Simulation summary

[r²SCAN] one hydrogen atom at an oxygen vacancy site in a-InGaZnO4 (cooling rate of 270 K/ps) (remark: a learned potential made the glass; not checked against measurements; the RPA puts such levels lower in energy; leaves out sites that trap nothing; some of its traps are shallow in r2SCAN, and may ionise in a larger cell): σ[ε(+1/-1)], site-to-site = 0.38 eV, σ[ε(+1/-1)] over sites, any downhill hops included for each charge state = 0.34 eV